DFT results

Task: estimate the GAM result for BrF3PdRbTl in Pm, #6.
Answer: cell volume per atom 24.1 Å³/atom